Calculated properties

With B2GP-PLYP-D3(BJ)//ωB97X-D3(BJ), we obtain for gaseous GeCl2(OtBu) (name: (tert-butoxo)dichlorogermanium) (remark: not checked against measurements) a vertical ionization energy of 8.77 eV, a vertical electron affinity of 2.34 eV, an adiabatic electron affinity of 3.38 eV and an anion vertical detachment energy of 4.23 eV.
With r2SCAN+rVV10, we obtain for the reaction O-H* + SiMe3(NEt2) → O-SiMe2(NEt2)* + CH4 (first ligand exchange) on amorphous SiO₂ with a surface OH concentration of 4.1 per nm² (1.45 nm² cell) (remark: not checked against measurements; one patch of a glass that a learned potential made) an adsorption energy before reaction (negative if bound) of -1.06 eV, a reaction energy (from the separated reactants to the separated products) of -1.77 eV, a reaction energy (from the separated reactants to the separated products, at the best site found) of -2.13 eV, a reaction energy (from the separated reactants to the adsorbed products, before desorption) of -1.97 eV and a desorption energy of the gaseous product of 0.21 eV.